Simulation summary

Calculations on the band of the O-H stretch of weakly hydrogen-bonded OH bonded to Si (the lower in wavenumber of 2 such; one mode per cell) at the reacting site before the step O-HfBr3* + H → O-HfBr2* + HBr (earlier: HfBr4 binds at O-H and loses Br as HBr) on hydroxylated (101) face of α-cristobalite SiO2 with 4.9 OH nm⁻² present as single silanols (cell area 1.6 nm²) with r2SCAN+rVV10 (remark: not checked against measurements) yield an integrated IR absorption intensity per cell, polarised along the surface normal of 110 km/mol.